DFT results

thallium gallium telluride (space group I4/mcm, tetragonal) by r2SCAN+rVV10 -> bulk modulus 29 GPa
CsCl-type LiAg (space group Pm-3m) by r2SCAN -> bulk modulus 47 GPa
NbRe2B (space group Cmcm) by r2SCAN -> bulk modulus 326 GPa
LiGe (space group Cmcm) by r2SCAN -> bulk modulus 37 GPa
CsGaSb4 (space group Pnma, orthorhombic) by r2SCAN+rVV10 -> bulk modulus 26 GPa
Zr3TaC4 (space group Cmmm, orthorhombic) by r2SCAN -> bulk modulus 257 GPa
PbHfS3 (space group R3c, rhombohedral) by r2SCAN+rVV10 -> bulk modulus 75 GPa
Ba9Mn7O20 (space group C2/c, monoclinic) by r2SCAN -> bulk modulus 101 GPa
K2RuOsO6 (space group R3) by r2SCAN+rVV10 -> bulk modulus 88 GPa
Ba5B4O10F2 (space group C2/c, monoclinic) by r2SCAN -> bulk modulus 69 GPa
CuAu-ordered copper indium diselenide by r2SCAN -> bulk modulus 62 GPa [experiment: CuInSe2 (chalcopyrite, I-42d): bulk modulus = 53.6 GPa]
U2Fe2C3 (space group C2/m, monoclinic) by r2SCAN -> bulk modulus 137 GPa
Nb2Co2InSb (space group P-4m2, tetragonal) by r2SCAN+rVV10 -> bulk modulus 171 GPa
holmium(III) telluride (space group Fddd, orthorhombic) by r2SCAN+rVV10 -> bulk modulus 37 GPa
HfTa2O6 (space group P4_2/mnm, tetragonal) by r2SCAN -> bulk modulus 253 GPa
VZn2Al (space group P4/mmm) by r2SCAN -> bulk modulus 104 GPa
CaIn2As2Se2S2 (space group R-3m, rhombohedral) by r2SCAN+rVV10 -> bulk modulus 35 GPa
famatinite InGa3As4 by r2SCAN+rVV10 -> bulk modulus 71 GPa
nickel perchlorate (space group Pa-3, cubic) by r2SCAN+U -> bulk modulus 45 GPa
Cu3Al4Si4 (space group Ibam, orthorhombic) by r2SCAN -> bulk modulus 106 GPa
Bi5O5ICl4 (space group P4/ncc) by r2SCAN+rVV10 -> bulk modulus 37 GPa
AcC2 (space group I4/mmm, tetragonal) by r2SCAN -> bulk modulus 89 GPa
Tl4SrPbTi2S8 (space group P2, monoclinic) by r2SCAN+rVV10 -> bulk modulus 35 GPa
BePtS2 (space group P4_2/mmc, tetragonal) by PBEsol -> bulk modulus 117 GPa